Computed values

HSE06 gives an O vacancy (charge +1; the missing O was bonded to 3 Ga; nearest metals Ga at 1.9 Å, Ga at 2.1 Å, Ga at 2.3 Å, Ga at 3.3 Å and In at 3.4 Å) in amorphous In-Ga oxide (In:Ga = 1:1) (remark: not checked against measurements; a learned potential made the glass; the structure isn't a minimum in HSE06; it may ionize in a larger cell) a relative energy referenced to the average of the two adjacent charge states (if positive, not stable at any Fermi level) of 0.82 eV.

a collision-limit estimate on r²SCAN-D4//PBE0-D3(BJ) with Lindemann falloff predicts that the gas-phase reaction Al(EtCp)Cl2 → AlCl2 + EtCp (remark: not checked against measurements) has an upper bound on the rate constant as log10(k/s⁻¹), 300 °C, 100 Pa N2 of -8.7.

rev-vdW-DF2//r²SCAN+rVV10 predicts that the reaction O-[C5H15N2Si]* + HfCl4 → O-HfCl3* + [C5H15N2Si]Cl at a full inhibitor layer of tris(dimethylamino)(methyl)silane (bound by SiMe(NMe2)3 + H* → SiC5H15N2* + C2H7N; 1.4 per nm²), less one molecule per cell, on amorphous SiO2 surface with an OH density of 4.1 nm⁻² (in-plane cell area 1.45 nm²) (remark: not checked against measurements; one patch of a glass that a learned potential made; the slab has a lower form) has a transition-state energy relative to the separated reactants of 0.55 eV, a surface reaction barrier starting from the adsorbed state of 1.74 eV, a ΔE_rxn (separated reactants → adsorbed products) of -0.33 eV and a reaction energy from the separated reactants to the separated products of 0.53 eV.

r²SCAN-D4/SMD//B3LYP-D4 predicts that the breaking of the Zr-O bond in a cluster model of ZrO2, Zr(OH)2F-OZr(OH)3, on reaction with F⁻ in the aqueous phase (explicit solvation by 3 extra H2O, etchant conc. 1 M, alternate mechanism to the lowest found, via initial addition of the new ligand to the metal) (remark: this method missed its lab check; the metal has fewer neighbors than in many solids, so may react far more easily than its film; the metal may hold too few waters; ωB97M-V's barriers on metals are below measured ones; forms with a further bridge, which can be much lower, were left out) has a ΔG‡ at 25 °C (maximum rise in G from the reactants or any prior minimum) of 52.8 kJ mol⁻¹.

binary-encounter-Bethe (BEB) theory on Hartree-Fock orbitals with an ωB97M-V threshold predicts that gaseous HfCpBr3 (name: tribromo(cyclopentadienyl)hafnium) (remark: not checked against measurements; Hartree-Fock's electronic state may differ from DFT's) has a total ionisation cross section σ_ion for 70 eV electrons of 25.2 Å², a total ionisation cross section σ_ion for 100 eV electrons of 24.1 Å², a total ionisation cross section σ_ion for 200 eV electrons of 18.6 Å², a total ionisation cross section σ_ion for 500 eV electrons of 10.7 Å² and a total ionisation cross section σ_ion for 1000 eV electrons of 6.42 Å².

r²SCAN with HSE06 band edges gives an interstitial carbon atom (C_{i}) in α-aluminium trifluoride (remark: a lower state may be missing; a further charge may be stable) a lowest stable charge state q of -2 e.

HSE06 (partly with r²SCAN force constants) + T-matrix and Boltzmann transport predicts that an antimony dopant on an arsenic site (SbAs) in gallium monoarsenide (1 × 10²⁰ neutral defects per cubic centimeter) (remark: the same calculation in r2SCAN missed its lab check) has a lattice thermal conductivity at 300 K with defect scattering from the mass difference only of 40.3 W/m-K and a LTC at 300 K with the defect modelled solely by changes in interatomic force constants of 43.8 W/m-K.

HSE06 gives the hydrogen-oxygen pair (H_{i}–O_{i}) in monoclinic hafnium(IV) oxide (charge 0, spin 1/2, about C1 symmetry, nucleus: Hf with 8 O at 2.09 to 2.38 Å, 2.19 Å from the atom with the most spin) (remark: this charge is never the stable one; the isotropic part lacks core polarization) a Hf-177 isotropic HFCC of -15.5 MHz and a ¹⁷⁷Hf anisotropic hyperfine parameter b (A∥ = a + 2b) of -0.62 MHz.

PBEsol gives Ca-doped polar orthorhombic HfO2 (Pca2₁) with Ca on 3.12% of cation sites and charge-compensating vacancies on 1.56% of O sites ((111) film with εxx = εyy = 0% in the film plane, one Hf31CaO63 SQS supercell, all polar units switched together via the tetragonal phase) (remark: the same calculation in r2SCAN+rVV10 missed its lab check; real films switch at far lower fields) an Ec,int from the path's maximum slope, forward direction of 14.7 MV/cm and an intrinsic Ec from the steepest slope of the path (backward) of 12.2 MV/cm.

optB86b-vdW on r²SCAN geometries gives Ni solute in tantalum(IV) carbide (space group Fm-3m) (Δμi ≤ 0 and vacancy E_f ≥ 0 as the only bounds on the rich limits, no limits from other compounds) (remark: the same calculation in r2SCAN missed its lab check) an equilibrium Ea for C-vacancy-assisted diffusion from the ground-state site, Ta-rich of 2.68 eV and an equilibrium activation energy Q for diffusion via C vacancies in the C-rich limit, measured from its lowest-energy site of 3.32 eV.

rev-vdW-DF2 predicts that the cleavage reaction CH3C(C)C(C)CH3(a) → 2 CH3CC(a) at the Ru/Si-terminated RuSi(110) surface (structure type CsCl) has a carbon–carbon distance in the transition structure (bond being broken) of 2.36 Å, an imaginary frequency of the transition state (magnitude, rigid slab) of 423 1/cm, a q_Bader(ads) at the TS of -1.89 e and a zero-point energy correction to the forward activation energy of -0.13 eV.

TASK on r²SCAN geometries predicts that F-43m SiGe with [Al_Ge] = 1.5×10²¹ cm⁻³ (6.25% of Ge sites) (atomically ordered alloy, neutral dopants on a regular lattice, r2SCAN cell of the dopant-free crystal, SOC off) (remark: not checked against measurements) has a VBM position above EF of 0.460 eV and an EC − EF of 1.471 eV.

r2SCAN predicts that a Zn atom (bonded to 4 O; 3.87 Å from the defect) at an O vacancy (charge +2; the missing O was bonded to 3 In and 2 Zn; nearest metals Zn at 2.2 Å, In at 2.4 Å, In at 2.4 Å, Zn at 2.4 Å and In at 2.6 Å) in non-crystalline In-Zn oxide of metal composition In:Zn = 1:2 (remark: not checked against measurements; a learned potential made the glass; without the cell's charged background, about 0.2 eV higher per unit of positive charge; with the core hole its sign may differ) has an initial-state Zn 1s binding energy relative to the average for zinc in the defect-free film of 0.36 eV and a Zn 1s binding energy shift in the initial-state approximation, relative to the same atom without the defect of 0.15 eV.

r2SCAN gives the 11 non-hydroxyl O atoms (those within 4 Å of the defect) at interstitial H (charge -1; as a hydroxyl; nearest metals In at 2.6 Å, Zn at 2.7 Å, In at 2.7 Å, Ga at 3.0 Å and Ga at 3.1 Å) in underdense amorphous InGaZnO4 of density 4.75 g/cm³ (remark: not checked against measurements; a learned potential made the glass; metals trap two of the electrons, and in HSE06 such forms are almost never as stable as charge +1; without the cell's charged background, about 0.2 eV higher per unit of positive charge) an initial-state ⟨EB(defect) − EB(no defect)⟩ for the O 1s level of the same atoms of -0.13 eV.

r2SCAN gives Ge solute atom in the [001]-tilt Σ5 (210) symmetric grain boundary of bcc Mo (substitutional at a Mo site 1.0 Å from the GB plane, one solute per 0.89 nm²) (remark: this method missed its lab check) a segregation energy ΔE_seg from a bulk Mo substitutional site (negative if bound) of -0.54 eV.

CCSD(T)//ωB97X-D3(BJ) predicts that the gas-phase dissociative ionization e⁻ + MoOCl(OMe) → MoOCl + OCH3⁺ (rearranged) + 2 e⁻ (remark: not checked against measurements; some of this molecule's thresholds have a large triples correction) has a thermochemical threshold at 0 K of 11.28 eV.

r²SCAN+rVV10 predicts that a single Sr atom on freestanding graphene containing a 21.8° tilt grain boundary composed of 5-7 rings (at its final position after adsorption) (remark: this method missed its lab check) has an out-of-plane distance from the center plane of the sheet of 2.06 Å.

HSE06-D3(BJ)//r²SCAN+rVV10 predicts that Mo(CO)6 adsorbed on a full inhibitor layer of acetylacetone (enol) (bound by Hacac + OH* → C5H7O2* + H2O; 3.6 per nm²), less one molecule per cell, on amorphous Al2O3 with 7.2 OH per nm² (1.11 nm² cell) (remark: not checked against measurements; one patch of a glass that a learned potential made; the slab has a lower form) has a molecular ΔE_ads (negative for binding) of -0.53 eV.

r²SCAN molecular dynamics predicts that the recoil ejection of SiF from the surface of β-Si3N4(0001) with 6.0 F and 6.0 NH per nm² (kick 25° from the outward normal at a random open azimuth to the group SiF as a whole, which has 3 Si-N bonds to the surface and whose Si lies 1.28 Å below the highest atom, 1.50 nm² cell at 0 K, one trajectory after a recoil of 21.89 eV) has a vertical displacement of SiF at 6.69 fs of 0.56 Å, a vertical displacement of SiF at 12.6 fs of 1.00 Å, a vertical displacement of SiF at 21.06 fs of 1.54 Å, a vertical displacement of SiF at 30.51 fs of 2.05 Å, a vertical displacement of SiF at 41.41 fs of 2.54 Å and a vertical displacement of SiF at 54.11 fs of 3.02 Å.

LDA predicts that rs-MgO (16-f.u. supercell, 2 Mg replaced with Be) (one quasi-random cell, (001) film clamped to the lattice of NbN, space group P1, pseudocubic axes a ≤ b, single domain at 0 K and fixed strain) (remark: not checked against measurements; r2SCAN+rVV10 misses the rise in permittivity seen in real (Be,Mg)O films) has a large-signal εr (E ⊥ film plane, ±1 MV/cm) of 7.69, a through-thickness polarization induced by a 1 MV/cm field (polarity with the weaker response) of 0.59 μC/cm² and an energy density ∫E dP on charging to 1 MV/cm in the stiffer of the two out-of-plane directions of 0.29 J/cm³.

r2SCAN gives gold diffusing by the vacancy mechanism in tantalum disilicide (space group P6_222) (substitutional on the Ta site, paired with V_Ta) (remark: this method missed its lab check; an upper bound) an activation energy of diffusion at a fixed vacancy concentration of 5.19 eV.

r2SCAN gives an O atom (bonded to 3 Ga; 3.75 Å from the defect) at an O vacancy (charge +2; the missing O was bonded to 2 Ga; nearest metals Ga at 2.4 Å, Ga at 2.7 Å, Ga at 3.0 Å, Ga at 3.3 Å and Ga at 3.5 Å) in am-Ga2O3 (remark: such values missed their lab check; a learned potential made the glass) a ¹⁷O C_Q of 4.89 MHz and an EFG asymmetry parameter η of 0.47.

r2SCAN gives rs-GaN doped with 4.17 cation% Zn and 4.17 anion% O (fully relaxed Ga46Zn2N46O2 supercell, one special quasi-random structure) (remark: the same calculation in HSE06 missed its lab check) a theoretical VBM–CBM gap (counting any defect levels) of 1.16 eV.

r²SCAN+rVV10//rev-vdW-DF2 gives the reaction Ir(C2H4)2Cp(g) + 1/2 [Al(N(CH3)2)3]2(g) → IrAl(s) + 2/3 CpH(g) + 3 CH3NCH2(g) + 8/3 C2H4(g) + 1/3 CH4(g) (remark: this method missed its lab check, putting depositions too far uphill) an electronic contribution to the reaction energy of 3.31 eV, a thermodynamic driving force as ΔG of reaction at 200 °C, each gas at 1 bar of -1.21 eV, a thermodynamic driving force as ΔG of reaction at 300 °C, each gas at 1 bar of -2.06 eV and a thermodynamic driving force as ΔG of reaction at 400 °C, each gas at 1 bar of -2.90 eV.